Computed values

Formula, Symmetry, Case, Method, Result
NaCl-type NaBr, -, -, r2SCAN+rVV10, share of the heat-carrying phonons' scattering that is by four-phonon collisions at 300 K by the Boltzmann equation in r2SCAN 25 %; lattice thermal conductivity in its best direction at 300 K by the Boltzmann equation in r2SCAN 3.72 W/(m K)
BaHf(BO3)2, R-3, temperature: 300, DFT (r2SCAN), share of the heat-carrying phonons' scattering that is by four-phonon collisions at 300 K by the Boltzmann equation in r2SCAN 34 %